Within DD-RSH-CAM, the F_O defect in LiNbO3-type lithium tantalate is found to have a nearest-neighbor F-Li distance (charge state +1) of 2.10 Å, an off-centre displacement of the F atom at charge +1 of 0.07 Å, a nearest-neighbor F-Li distance (charge state 0) of 2.04 Å and an off-centre displacement of the F atom at charge 0 of 0.11 Å.